{"formula": "ordered Cd₀.₅Hg₀.₅O", "sg": "R-3m", "xc": "HSE06", "theoretical bandgap energy [eV]": 1.80}